formula; system; method; remark; result
a-InGaZnO (In:Ga:Zn = 1:1:2); "Zn atom (bonded to 4 O; to 5 O without the defect; 2.53 Å from the defect) at an O vacancy (charge +2; the missing O was bonded to 1 In, 1 Ga and 2 Zn; nearest metals Zn at 1.8 Å, In at 2.3 Å, Zn at 2.5 Å, Zn at 3.0 Å and Ga at 3.1 Å)"; r2SCAN meta-GGA; "not checked against measurements; a learned potential made the glass; includes a lasting rearrangement of the glass; without the cell's charged background, about 0.2 eV higher per unit of positive charge; with the core hole its sign may differ"; "Zn 1s XPS binding energy shift (initial-state approximation) referenced to the mean of all Zn sites in the defect-free film -0.04 eV; ΔEB(Zn 1s, initial state) with respect to the same site in the defect-free cell 0.13 eV"
the reaction NHNH* → NHN* + H* on Mo(111); -; optB88-vdW//rev-vdW-DF2; not checked against measurements; reaction energy for separately adsorbed reactants and products -0.44 eV